First-principles data

Crystal & Symmetry & Case & Functional & Remark & Result \\
\hline
Sc₂LuAl₃O₉ & Cmmm & - & MACE-MPA-0 (machine-learned potential) & - & lowest optical phonon at the zone centre (negative if imaginary) -271.7 cm⁻¹ \\
alpha-SnO & - & biaxial ε∥ = +1.5%, (001) plane & optB88-vdW & - & lowest optical phonon at the zone centre (negative if imaginary) 92.45 cm⁻¹ \\
TiSi₂O₆ & C2 & +1% biaxial strain parallel to (100), zero out-of-plane strain & DFT-PBEsol & - & lowest optical phonon at the zone centre (negative if imaginary) 71.07 cm⁻¹; mean electronic relative permittivity 2.854; long-wavelength refractive index (mean over directions) 1.689 \\
Rb2BaZnF6 & P4/mmm & - & DFT-PBEsol & - & lowest optical phonon at the zone centre (negative if imaginary) -181.0 cm⁻¹; mean electronic relative permittivity 2.221 \\
SnGe₉Si₆ & P3m1 & - & GFN1-xTB (tight binding) & - & lowest optical phonon at the zone centre (negative if imaginary) 26.56 cm⁻¹ \\
LaBiAl2O6 & P-3m1 & - & SevenNet-0 (machine-learned potential) & - & lowest optical phonon at the zone centre (negative if imaginary) 70.46 cm⁻¹ \\
KI & - & two-dimensional structure, lattice parameters set to TlI values & DFT-PBEsol & - & lowest optical phonon at the zone centre (negative if imaginary) 23.92 cm⁻¹ \\
SrHfTe6 & - & sheet & PET-MAD-S 1.6 (machine-learned potential) & - & lowest optical phonon at the zone centre (negative if imaginary) 21.64 cm⁻¹ \\
GaAlNAs & P6̄m2 & - & SevenNet-0 (machine-learned potential) & doubtful: it relaxed to a cell whose proportions differ from the given one's by over 8% & lowest optical phonon at the zone centre (negative if imaginary) -264.5 cm⁻¹ \\
MoSe₂ & - & two-dimensional structure, biaxial in-plane strain ε = +0.5% & DFT-PBEsol & - & lowest optical phonon at the zone centre (negative if imaginary) 167.3 cm⁻¹ \\
InGaSeTe & Ima2 & - & PET-OMat-S (machine-learned potential) & - & lowest optical phonon at the zone centre (negative if imaginary) -47.60 cm⁻¹ \\
In₂PSb & R3m & - & PBE+D3 & - & lowest optical phonon at the zone centre (negative if imaginary) 38.83 cm⁻¹ \\
In₂GeSiO₇ & Cm & - & SevenNet-0 (machine-learned potential) & - & lowest optical phonon at the zone centre (negative if imaginary) 94.00 cm⁻¹ \\
FeNi & P4/mmm & lattice parameters set to FePt values & EAM (force field) & - & lowest optical phonon at the zone centre (negative if imaginary) 142.0 cm⁻¹ \\
NiSi₂ & Fm3̄m & pressurized to 1.5 GPa & DFT-PBEsol & - & lowest optical phonon at the zone centre (negative if imaginary) 319.1 cm⁻¹ \\
ReO₃ & P6₃22 & biaxial ε∥ = +1.5%, (0001) plane & DFT-PBE & - & lowest optical phonon at the zone centre (negative if imaginary) 209.4 cm⁻¹ \\